Task: estimate the PBEsol on HSE06 geometries result for substitutional zinc on the gallium site next to substitutional zinc on the gallium site in β-gallium oxide (charge -1, spin 1/2, on the Ga site with 4 O at a mean 1.84 Å and the Ga site with 4 O at a mean 1.84 Å, about Cs symmetry, nucleus: Ga with 4 O at 1.83 to 1.87 Å, 3.55 Å from the atom with the most spin, mean of 2 alike).
Answer: ⁶⁹Ga nuclear quadrupole coupling eQV_zz/h 14.6 MHz and Voronoi atomic spin population ρ 0.000 electrons

Task: estimate the r2SCAN on HSE06 geometries result for substitutional iridium on the gallium site in wurtzite gallium nitride (charge +1, spin 1/2, about Cs symmetry, nucleus: Ga with 4 N at 1.93 to 1.99 Å, 3.13 Å from the atom with the most spin, mean of 2 alike).
Answer: ⁶⁹Ga nuclear quadrupole coupling eQV_zz/h 14.4 MHz and Voronoi atomic spin population ρ 0.000 electrons